At the r²SCAN level, tetragonal U2RuGa8 [#123] shows a ΔE_f of -0.43 eV/atom.

At the r²SCANh level, tetragonal Cu2AlBSe4 [#82] shows a ΔE_f of -0.51 eV/atom.

At the r²SCAN level, Ti4CuO2 [R-3m] shows a ΔE_f of -1.58 eV/atom.

According to r²SCAN+rVV10, orthorhombic Sc2SiS [#63] has a ΔE_f of -1.53 eV/atom.